Calculated properties

K2Hg3Ge2S8 (Aea2) was studied in r2SCAN+rVV10, where its mean Bader charge (K) equals 0.84 e, its mean Bader charge (Hg) equals 0.57 e, its mean Bader charge (Ge) equals 1.43 e and its mean Bader charge (S) equals -0.78 e. FrUZrTe5 (Pmma) was studied in r2SCAN+rVV10, where its mean Bader charge (Fr) equals 0.80 e, its mean Bader charge (U) equals 1.72 e, its mean Bader charge (Zr) equals 1.60 e and its mean Bader charge (Te) equals -0.82 e. Within r2SCAN+U, Co3 O6 Te1 (R3) is found to have a mean Bader charge (Co) of 1.42 e, a mean Bader charge (Te) of 3.37 e and a mean Bader charge (O) of -1.27 e. Within r2SCAN+rVV10, Mg1 Se4 Tl2 U1 (P2/m) is found to have a mean Bader charge (Tl) of 0.56 e, a mean Bader charge (Mg) of 1.68 e, a mean Bader charge (U) of 1.96 e and a mean Bader charge (Se) of -1.19 e. F4 H7 N1 (R3c) was studied in r2SCAN+rVV10, where its mean Bader charge (N) equals -1.16 e, its mean Bader charge (H) equals 0.61 e and its mean Bader charge (F) equals -0.78 e. Be8 O11 Rb6 (P-1) was studied in DFT (r2SCAN), where its mean Bader charge (Rb) equals 0.84 e, its mean Bader charge (Be) equals 1.74 e and its mean Bader charge (O) equals -1.72 e. Au2 Cu1 Zn1 (I-4m2) was studied in DFT (r2SCAN), where its mean Bader charge (Cu) equals 0.30 e, its mean Bader charge (Au) equals -0.46 e and its mean Bader charge (Zn) equals 0.61 e. B2 H2 In2 Na2 O18 P4 (P21/c) was studied in DFT (r2SCAN), where its mean Bader charge (Na) equals 0.91 e, its mean Bader charge (In) equals 2.13 e, its mean Bader charge (H) equals 0.62 e, its mean Bader charge (B) equals 2.45 e, its mean Bader charge (P) equals 3.89 e and its mean Bader charge (O) equals -1.54 e. O9 Sr1 V4 (P4/n) was studied in r2SCAN+U, where its mean Bader charge (Sr) equals 1.68 e, its mean Bader charge (V) equals 2.10 e and its mean Bader charge (O) equals -1.12 e. Within DFT (r2SCAN), filled skutterudite YFe4P12 is found to have a mean Bader charge (Y) of 1.85 e, a mean Bader charge (Fe) of 0.26 e and a mean Bader charge (P) of -0.24 e. L12 Ti3Al (Pm-3m) was studied in DFT (r2SCAN), where its mean Bader charge (Ti) equals 0.45 e and its mean Bader charge (Al) equals -1.36 e. C13H8N2O5 (Fdd2) was studied in r2SCAN+rVV10, where its mean Bader charge (C) equals 0.11 e, its mean Bader charge (H) equals 0.11 e, its mean Bader charge (O) equals -0.63 e and its mean Bader charge (N) equals 0.37 e. CaLa2Mg (P4/mmm) was studied in DFT (r2SCAN), where its mean Bader charge (La) equals 0.13 e and its mean Bader charge (Mg) equals -0.94 e. Within r2SCAN+rVV10, C12H11ClN4O (P-1) is found to have a mean Bader charge (C) of 0.40 e, a mean Bader charge (H) of 0.17 e, a mean Bader charge (O) of -1.20 e, a mean Bader charge (N) of -1.30 e and a mean Bader charge (Cl) of -0.23 e. LiTl3Cl6 (P21/c) was studied in r2SCAN+rVV10, where its mean Bader charge (Li) equals 0.92 e, its mean Bader charge (Tl) equals 0.99 e and its mean Bader charge (Cl) equals -0.65 e. Within DFT (r2SCAN), In1 Pd1 Sn2 (P21/m) is found to have a mean Bader charge (Pd) of -0.73 e, a mean Bader charge (In) of 0.38 e and a mean Bader charge (Sn) of 0.17 e.